tetragonal MgC₂ (I4/mmm) by DFT-PBE → static dielectric constant 31
tetragonal Rb₂InAlSe₄ (I4̄2m) by DFT-PBEsol → static dielectric constant 9
TaNbN2 (Imm2) by DFT (LDA) (remark: doubtful) → static dielectric constant 25
tetragonal Zr₂N₂O (I4/mmm) by DFT-PBE → static dielectric constant 16